Simulation summary

Crystal; Space group; Theory; Result
CuCdSbSe3; Cc; r2SCAN+rVV10; formation enthalpy -0.34 eV atom⁻¹
TaMoMn₄; F-43m; r2SCAN; "density 9.77 g/cm³; E_hull (compound itself excluded from the hull) 110 meV/atom; atomization energy per atom 4.38 eV atom⁻¹; DOS(E_F) 1.03 per eV per atom"